A neutral N-site vacancy (V_N) (next to 3 Ge and 1 Si) in Ge3N8Si3 (R-3m) (28 atoms per supercell, pure elements as reference) was studied in LDA, where its formation energy equals 4.34 eV.
A neutral O interstitial in LiBC (P63/mmc) (54-atom cell, from the pure elements) was studied in PBE+D3 (remark: doubtful: it includes the strain energy of another functional's geometry), where its formation energy equals -0.40 eV.